Simulation summary

Crystal & Space group & System & Functional & Result \\
\hline
AlInNi$_2$Pd$_2$Ti$_2$ & P$\bar{4}$m2, no. 115 & Li$_{\mathrm{Pd}}$, on 1 of 8 sublattice sites & SG4 & density of states within about 0.4 eV of the Fermi energy 0.750 states/eV per atom \\
SbAsTe$_3$ & Pnma, no. 62 & - & rVV10 & harmonic average of the effective mass of holes over crystal directions 0.195 m₀; VRH shear modulus G 12.27 GPa; Young's modulus E in the Hill approximation 32.22 GPa; Poisson's ratio (Voigt–Reuss–Hill average) 0.313 \\
In$_2$CdSiAs$_4$ & I$\bar{4}$2m, no. 121 & - & GGA-PBEsol & mean atomic volume 25.9 Å^3/atom \\
Ba-Pt-Ga compound BaPt$_2$Ga$_2$ & P4/nmm, no. 129 & (100) slab, 4.4 Å thick & GGA-PBEsol & vacuum work function 3.27 eV \\